Computed values

r2SCAN+rVV10 gives monoclinic PdBrCl (space group P2_1/c) a hole DOS effective mass of 5.6 m0, an effective density of states in the valence band at 300 K of 3.4e+20 cm⁻³ and a splitting of the top two valence bands of 0.00 eV.
r2SCAN+rVV10 gives rhombohedral KIn2PuCl6 (space group R3) an average volume per atom of 31 Å³/atom.